Task: estimate the DD-PBE0 on HSE06 geometries result for the V_O-Ge_Si complex in alpha-quartz SiO2 [P3_221] (charge +1, spin 1/2, about C1 symmetry, nucleus: O with 1 Si at 1.61 Å and 1 Ge at 1.75 Å, 1.75 Å from the atom with the most spin, the 2nd highest in isotropic coupling's size of 3 such) (remark: this charge is never the stable one).
Answer: isotropic ¹⁷O hyperfine constant A_iso -84.6 MHz, axial component of the ¹⁷O hyperfine tensor, (A∥ − A_iso)/2 -11.3 MHz, CQ(¹⁷O) -6.70 MHz and site spin magnetisation (Voronoi-cell integration) 0.067 electrons